{"formula": "PrSF(001) (P4/nmm) on BaTiO3(100) (Amm2)", "xc": "r²SCAN+rVV10 with HSE06 band edges", "remark": "4f levels left out", "valence offset (film less substrate) [eV]": 0.332, "conduction offset (film less substrate) [eV]": -1.11}
{"formula": "AlP(110) (F-43m) on ScAlN2(110) (Pmc2_1) [wurtzite (10-10)]", "xc": "r²SCAN+rVV10 with HSE06 band edges", "valence offset (film less substrate) [eV]": 1.18, "conduction offset (film less substrate) [eV]": -0.767}
{"formula": "AgBr(110) (Fm-3m) on BaSnO3(110) (Pm-3m), lattice match 3", "xc": "r²SCAN+rVV10 with HSE06 band edges", "valence offset (film less substrate) [eV]": 1.02, "conduction offset (film less substrate) [eV]": 0.376}
{"formula": "LaCuOS(102) (P4/nmm) on Si(100) (Fd-3m)", "xc": "r²SCAN+rVV10 with HSE06 band edges", "valence offset (film less substrate) [eV]": -0.515, "conduction offset (film less substrate) [eV]": 1.23}
{"formula": "AgCu2PS4(010) (Pmn2_1) on SrV2O6(100) (Pnma)", "xc": "r²SCAN+rVV10 with HSE06 band edges", "valence offset (film less substrate) [eV]": 3.02, "conduction offset (film less substrate) [eV]": 1.31}
{"formula": "P43212 Cu2S(100) on Fd-3m Ge(110), fit 3", "xc": "r²SCAN+rVV10 with HSE06 band edges", "valence offset (film less substrate) [eV]": -0.765, "conduction offset (film less substrate) [eV]": -0.119}
{"formula": "P63/mmc InSe(0001) on F-43m GaAs(111)A, fit 2", "xc": "r²SCAN+rVV10 with HSE06 band edges", "valence offset (film less substrate) [eV]": -1.35, "conduction offset (film less substrate) [eV]": -1.53}
{"formula": "LiF(100) (Fm-3m) on KTaO3(100) (Pm-3m)", "xc": "r²SCAN+rVV10 with HSE06 band edges", "valence offset (film less substrate) [eV]": -2.76, "conduction offset (film less substrate) [eV]": 5.66}